Calculated properties

When a (100) film of CoZnSn (roughly 10 angstroms thick, using the ordered phase's crystallographic axes, outermost cobalt atoms replaced by manganese) is calculated with HSE06 (remark: doubtful: the cells may be in different spin or electronic states, so their differences needn't come from the stated change), the electronic DOS in a window of about ±0.2 eV centered on the Fermi energy is 0.244 states/eV per atom.
We ran HSE06 on a neutral Se-on-Sn antisite (next to 4 S and 2 Se) in a sheet of Sn3S2Se4 (27-atom cell) and found that its IP is 6.55 eV.
We ran PBEsol on Ru2Ni3Si5 (Cmmm) and found that its bulk modulus is 224 GPa.
We ran r²SCAN on the neutral Sb vacancy (site 2 of 3) in Ga6AsSb5 (R3) (simulation box of 24 atoms) and found that its mean radial shift ⟨Δr⟩ of the defect's first neighbours (negative if inward) is -0.802 Å and its largest atomic shift in the host crystal is 2.791 Å.
We ran PBEsol on LiCd2ScTe4 (Fmm2) and found that its calculated band-gap energy is 1.58 eV.
We ran OFR2 on a neutral Cu-on-Hf antisite in HfCu4Al (F-43m) (48-atom cell) and found that its electronic DOS in a window of about ±0.4 eV centered on the Fermi energy is 0.354 states/eV per atom.
When Cs2NaLiSe2 (P-4m2) is calculated with LDA, the average volume per atom is 28.9 Å³ per atom.
When La4Cu4S7O (R3m) is calculated with MACE-MPA-0 (machine-learned potential), the E_form is -1.46 eV per atom.
When a sheet of GeO (Imm2) (2 layers) is calculated with LDA, the conduction band minimum below the vacuum level is 3.41 eV.
When Ta3Cr (Fm-3m) is calculated with PBEsol, the electronic DOS in a window of about ±0.4 eV centered on the Fermi energy is 1.190 states/eV per atom.
When a neutral Pt-on-Ir antisite in ZrIr2Pt (P4/mmm) (32-atom cell) is calculated with HSE06, the electronic DOS in a window of about ±0.4 eV centered on the Fermi energy is 0.364 states/eV per atom.
We ran PBEsol on the (11-20) surface of Cd5STe4 (R3m) (4.5 Å film) and found that its calculated band-gap energy is 2.00 eV.